| formula | space group | theory | energy of formation [eV per atom] | lab value |
|---|---|---|---|---|
| SrBi2O6 | P-31m | r²SCAN | -1.49 | - |
| Sr2CoSbO6 | P-1 | r²SCAN+U | -2.29 | - |
| Hg2CdS2Br2 | I212121 | r²SCAN+rVV10 | -0.57 | - |
| AgSiAs | R3m | r²SCAN | 0.06 | - |
| K5AuO2I2 | Pbam | r²SCAN | -1.41 | - |
| BaSiH6 | R-3m | r²SCAN+rVV10 | -0.32 | - |
| ScMoRu2 | Fm-3m | r²SCAN | -0.24 | - |
| rooseveltite (bismuth arsenate) | - | r²SCAN | -1.43 | BiAsO4 (phase not stated): formation enthalpy -795.21 kJ/mol, or -1.3736 eV/atom (298.15 K) |